Calculated properties

* free-standing (101) slab of polar orthorhombic (Pca21) ZrO₂ with 8 cation layers, c as the polar axis, uptake of 1 H₂O per surface in a 37 Å² cell: r2SCAN+rVV10 (remark: not checked against measurements; it may have no barrier to the lower form; sensitive to the arrangement of H; only metastable; the k-mesh can miss a band edge) electron affinity of the P+ face measured from the bulk EC 1.68 eV, electron affinity from the bulk CBM at the negative polar surface 3.70 eV
* a free-standing (111) film of 5 cation layers cut from polar orthorhombic (Pca21) HfO2, polar axis c, with 1 × (O added as a peroxide) on each face per 45 Å² cell: r2SCAN+rVV10 (remark: not checked against measurements; the k-mesh can miss a band edge) electron affinity of the P+ face measured from the bulk EC 1.46 eV, electron affinity from the bulk CBM at the negative polar surface 3.97 eV
* a free-standing (111) film of 2 cation layers cut from monoclinic (P21/c) Hf0.5Zr0.5O2, Hf and Zr in alternate planes, with 4 H2O taken up on each face per 49 Å² cell: r2SCAN+rVV10 (remark: not checked against measurements; sensitive to the arrangement of H; the k-mesh can miss a band edge) bulk-referenced EA on the higher-vacuum-level side of the slab 2.24 eV, electron affinity from the bulk CBM at the surface with the lower vacuum level 2.08 eV
* substrate-free film of 4 cation planes cut parallel to (100) from a halite-type MgO crystal (Fm-3m), adsorbate-free: one-shot HSE06 on r2SCAN+rVV10 orbitals and geometries (remark: not checked against measurements; the k-mesh can miss a band edge) E_vac − E_CBM(bulk) averaged over both faces -0.36 eV
* self-supporting (112)-cut sheet of tetragonal anatase (I41/amd) TiO₂ made up of 6 layers of cations, adsorbate-free: one-shot HSE06 on r2SCAN+rVV10 orbitals and geometries (remark: not checked against measurements; one-shot gaps come out too wide in this compound; the k-mesh can miss a band edge) electron affinity averaged over both surfaces 4.65 eV, theoretical band-gap energy (counting any surface states) 4.22 eV
* a free-standing (11-20) film of 10 cation layers cut from α (corundum, R-3c) Al2O3, indexed on a 4.8 × 4.8 × 13.0 Å cell, bare: one-shot HSE06 on r2SCAN+rVV10 orbitals and geometries (remark: not checked against measurements; the k-mesh can miss a band edge) E_vac − E_CBM(bulk) averaged over both faces 1.47 eV
* a free-standing (10-10) film of 7 cation layers cut from wurtzite (P63mc) AlN, bare: r2SCAN+rVV10 (remark: not checked against measurements; the k-mesh can miss a band edge) E_vac − E_CBM(bulk) averaged over both faces 1.33 eV
* free-standing (0001) film of 6 cation layers cut from hexagonal (P-3m1) La2O3, Miller indices referred to a 3.9 × 3.9 × 6.1 Å cell, clean surface: HSE06 on r2SCAN+rVV10 geometries (remark: not checked against measurements; the k-mesh can miss a band edge) E_vac − E_CBM(bulk) averaged over both faces 0.90 eV
* free-standing (110) film of 7 cation layers cut from zinc blende (F-43m) GaN, Miller indices referred to a 4.5 × 4.5 × 4.5 Å cell, clean surface: one-shot HSE06 on r2SCAN+rVV10 orbitals and geometries (remark: not checked against measurements; the k-mesh can miss a band edge) E_vac − E_CBM(bulk) averaged over both faces 3.75 eV
* freestanding rutile-type SnO₂ (P42/mnm) nanosheet with (100) faces and a thickness of 6 cation layers, 2×1 cell, with 1 × (O replaced by 2 Cl) on each face per 30 Å² cell: r2SCAN+rVV10 (remark: not checked against measurements; the k-mesh can miss a band edge) E_vac − E_CBM(bulk) averaged over both faces 6.95 eV